DFT results

According to r2SCAN meta-GGA, an O atom (bonded to 1 In and 1 Ga; 3.94 Å from the defect) at interstitial H (charge -1; as a hydroxyl; nearest metals Zn at 2.5 Å, Ga at 2.7 Å, Ga at 2.8 Å, Zn at 2.8 Å and In at 2.9 Å) in a-InGaZnO4 obtained at a quenching rate of 3 K ps⁻¹ (remark: such values missed their lab check; a learned potential made the glass; metals trap two of the electrons, and in HSE06 such forms are almost never as stable as charge +1; the sign means little, as η is near 1) has a C_Q (e²qQ/h) of ¹⁷O of 5.10 MHz and an asymmetry parameter of the nuclear quadrupole interaction of 0.96.